Within HSE06, In on Si's site next to interstitial Ni in diamond cubic Si [Fd-3m] (in its lowest form at each charge) is found to have an ε(0/-1) − E_VBM at ΔV/V = -1.5% (hydrostatic) of 0.653 eV, an ε(0/-1) − E_VBM at ΔV/V = +1.5% (hydrostatic) of 0.706 eV, a thermodynamic transition level 0/-1 above the valence band edge for -2% biaxial strain on (001), in the most stable defect orientation of 0.626 eV, a thermodynamic transition level 0/-1 above the valence band edge for +2% biaxial strain on (001), in the most stable defect orientation of 0.594 eV, a defect level E(0/-1) − Ev in the most stable orientation, uniaxially stressed along [110] to -1% strain of 0.652 eV and a defect level E(0/-1) − Ev in the most stable orientation, uniaxially stressed along [110] to +1% strain of 0.664 eV.
Cr on Zn's site in zinc-blende ZnS [F-43m] (in its lowest form at each charge) was studied in HSE06 (remark: not checked against measurements), where its ε(+1/0) − E_VBM at ΔV/V = -1.5% (hydrostatic) equals 0.853 eV, its ε(+1/0) − E_VBM at ΔV/V = +1.5% (hydrostatic) equals 0.848 eV, its thermodynamic transition level +1/0 above the valence band edge for -2% biaxial strain on (001), in the most stable defect orientation equals 0.806 eV, its thermodynamic transition level +1/0 above the valence band edge for +2% biaxial strain on (001), in the most stable defect orientation equals 0.723 eV, its defect level E(+1/0) − Ev in the most stable orientation, uniaxially stressed along [110] to -1% strain equals 0.803 eV and its defect level E(+1/0) − Ev in the most stable orientation, uniaxially stressed along [110] to +1% strain equals 0.838 eV.
A pair made of a substitutional boron impurity at the silicon site and a substitutional magnesium impurity at the silicon site in 4H-SiC [No. 186] (minimum-energy configuration at every charge state) was studied in HSE06 (remark: the spin is unsure; not checked against measurements), where its ε(-1/-2) − E_VBM at ΔV/V = -1.5% (hydrostatic) equals 1.137 eV, its ε(-1/-2) − E_VBM at ΔV/V = +1.5% (hydrostatic) equals 1.117 eV, its CTL (-1/-2) referenced to the valence band edge, -2% in-plane biaxial strain on (001) equals 1.140 eV, its CTL (-1/-2) referenced to the valence band edge, +2% in-plane biaxial strain on (001) equals 0.981 eV, its defect level E(-1/-2) − Ev in the most stable orientation, uniaxially stressed along [100] to -1% strain equals 1.089 eV and its defect level E(-1/-2) − Ev in the most stable orientation, uniaxially stressed along [100] to +1% strain equals 1.077 eV.
A pair made of a substitutional aluminum impurity at the silicon site and a substitutional phosphorus impurity at the silicon site in Si2N2O [No. 36] (minimum-energy configuration at every charge state) was studied in HSE06 (remark: the supercell may bias an open shell's anisotropy; not checked against measurements), where its ε(+1/0) − E_VBM at ΔV/V = -1.5% (hydrostatic) equals 0.231 eV, its ε(+1/0) − E_VBM at ΔV/V = +1.5% (hydrostatic) equals 0.174 eV, its CTL (+1/0) referenced to the valence band edge, -2% in-plane biaxial strain on (001) equals 0.333 eV, its CTL (+1/0) referenced to the valence band edge, +2% in-plane biaxial strain on (001) equals 0.141 eV, its CTL (+1/0) referenced to the valence band edge at -1% strain, uniaxial loading along [100] equals 0.219 eV and its CTL (+1/0) referenced to the valence band edge at +1% strain, uniaxial loading along [100] equals 0.181 eV.
Within HSE06, a pair made of a substitutional calcium impurity at the gallium site and a substitutional germanium impurity at the gallium site in α-GaN (minimum-energy configuration at every charge state) (remark: its two charges lie on unlike sites or axes; not checked against measurements) is found to have an ε(+1/0) − E_VBM at ΔV/V = -1.5% (hydrostatic) of 0.181 eV, an ε(+1/0) − E_VBM at ΔV/V = +1.5% (hydrostatic) of 0.196 eV, a CTL (+1/0) referenced to the valence band edge, -2% in-plane biaxial strain on (001) of 0.115 eV, a CTL (+1/0) referenced to the valence band edge, +2% in-plane biaxial strain on (001) of 0.124 eV, a defect level E(+1/0) − Ev in the most stable orientation, uniaxially stressed along [100] to -1% strain of 0.144 eV and a defect level E(+1/0) − Ev in the most stable orientation, uniaxially stressed along [100] to +1% strain of 0.169 eV.
A pair made of a substitutional chlorine impurity at the oxygen site and a substitutional zinc impurity at the copper site in cuprite Cu2O (minimum-energy configuration at every charge state) was studied in HSE06 (remark: the supercell may bias an open shell's anisotropy; not checked against measurements), where its ε(+1/0) − E_VBM at ΔV/V = -1.5% (hydrostatic) equals 0.567 eV, its ε(+1/0) − E_VBM at ΔV/V = +1.5% (hydrostatic) equals 0.861 eV, its thermodynamic transition level +1/0 above the valence band edge for -2% biaxial strain on (001), in the most stable defect orientation equals 0.710 eV, its thermodynamic transition level +1/0 above the valence band edge for +2% biaxial strain on (001), in the most stable defect orientation equals 0.719 eV, its defect level E(+1/0) − Ev in the most stable orientation, uniaxially stressed along [110] to -1% strain equals 0.663 eV and its defect level E(+1/0) − Ev in the most stable orientation, uniaxially stressed along [110] to +1% strain equals 0.671 eV.